SiH4 adsorbed on Si-terminated IrSi(011) (axes b < a < c) precovered with 4.4 PF3 per nm², slab area 1.57 × 10⁻¹⁴ cm² per cell by r²SCAN+rVV10//rev-vdW-DF2 (remark: the same calculation in rev-vdW-DF2 missed its lab check on clean surfaces) -> E_ads (negative if bound) -0.26 eV
clean Ru(0001) surface, band of the C-O stretch of CO bonded to Ru (mixed with the C-O stretch of CO bonded to W; one mode per cell) at the reacting site before the step W(CO)5* → W(CO)4* + CO* (earlier: W(CO)6 dissociates at its bond to CO), computational cell 1.0 nm² in area by r²SCAN+rVV10 -> bond length averaged over the stretching bonds 1.152 angstrom, bond-parallel Cartesian force constant k_∥ between the two bonded atoms 97.1 eV/Å²
nickel disilicide (NiSi2) in Fm-3m, No. 225, vacancy-assisted Rh migration, on the Si sublattice, in a pair with one Si vacancy by DFT (r2SCAN) (remark: not checked against measurements; a lower, disordered structure isn't counted; may not be converged with the cell's size) -> vacancy–solute binding energy, positive for attraction -0.29 eV
interstitial H near the interface of nitrided SiO2 on Si(110), 0.5 Å into the amorphous SiO2 from interface 1, bonded to 1 N at charge +1, bonded to 1 Si at charge -1 by hybrid DFT (HSE06) (remark: one site in one model; one charge is only metastable; the H stays a proton, with its electrons on the stack's own atoms; this method missed its lab check; includes rebonding) -> vertical CTL (0 → +1) referenced to the Si VBM 0.82 eV, relaxation energy after the vertical transition from charge 0 to +1 0.79 eV, 1D configuration coordinate offset ΔQ, charge states +1/0 3.8 amu^½ Å